r2SCAN+rVV10 predicts that the band of the bend of NH bonded to Hf and N (the lower in wavenumber of 2 such; one mode per cell) at the reacting site after the step O-HfCl3* + Me2NNH2 → O-HfCl2(NHNMe2)* + HCl (earlier: HfCl4 binds at O-H and loses Cl as HCl) on hydroxylated (101) face of α-cristobalite SiO<sub>2</sub> with 4.9 OH nm⁻² present as single silanols (cell area 1.6 nm²) (remark: the product may have lower forms; less sure, as it couples to atoms that were held) has a band composition (share of the assigned motion) of 78 %.